Ba3Gd2O7 (I4/mmm)
functional: r2SCAN
number of electrons in occupied 5p states per Ba atom: 5.9
barium 5p band centre (filled states only, Fermi level at zero): -11.29 eV
number of electrons in occupied 5d states per Gd atom: 1.5
gadolinium 5d band centre (filled states only, Fermi level at zero): -2.51 eV
number of electrons in occupied 4f states per Gd atom: 7.0
gadolinium 4f band centre (filled states only, Fermi level at zero): -2.48 eV

rhombohedral Rb$_{3}$Tl$_{3}$CaCl$_{8}$ (R$\bar{3}$m)
functional: HSE06
computed direct gap E$_{g}$^dir: 5.02 eV
computed band gap with SOC: 4.61 eV
computed lowest direct energy gap with spin–orbit effects: 4.83 eV

tetragonal Y$_{2}$CoZn (P4/mmm)
functional: r2SCAN
average Y Bader charge: 1.45 e
average Co Bader charge: -1.60 e
average Zn Bader charge: -1.30 e

La5PtSe4 (I4/mmm)
functional: r²SCAN+rVV10
interband imaginary permittivity ε″ at 0.5 eV: 56
interband imaginary permittivity ε″ at 0.75 eV: 27
interband imaginary permittivity ε″ at 1 eV: 14
interband imaginary permittivity ε″ at 1.25 eV: 9.0
interband imaginary permittivity ε″ at 1.5 eV: 5.9
interband imaginary permittivity ε″ at 2 eV: 3.0